[EAM (force field)] MoW in No. 65, (001) in-plane biaxial strain of -4.5%: lowest optical phonon at the zone centre (negative if imaginary) = 134.4 cm⁻¹
[PBEsol] MgGeZnO3 in No. 156 (remark: without LO-TO splitting): top optical phonon = 539 cm-1
[PBE] Pd3Pt3Fe2 in No. 115: density of states within about 0.2 eV of the Fermi level = 1.039 states/eV per atom, spin polarisation near the Fermi level = -37.64 %, largest spin moment on one atom = 3.271 μB
[MACE-MPA-0 (machine-learned potential)] Hf2Ti2N3 in R3m (remark: without LO-TO splitting): top optical phonon = 548 cm-1
[LDA] Rb2ClI in R-3m: volume = 38.3 Å³/atom
[PBE+D4] Mg3Au in No. 194 (remark: doubtful): density of states within about 0.2 eV of the Fermi level = 0.270 states/eV per atom
[SevenNet-l3i5 (machine-learned potential)] VTaWC3 in P3m1: energy of formation = -0.30 eV/atom
[PBE] AlGa5As3Sb3 in No. 156: energy of formation = -0.23 eV/atom